crystal	theory	remark	AF thermal conductivity at 300 K [W/(m·K)]	thermal diffusivity (300 K) [mm²/s]
amorphous Ge35Sb21Se44	r2SCAN+rVV10	a learned potential made the glass; this method failed its lab check; its conductivities tend to be low	0.177	0.127
a-Si0.94Al0.06O1.609N0.24	r2SCAN+rVV10	a learned potential made the glass; this method failed its lab check; its conductivities tend to be low	0.984	0.561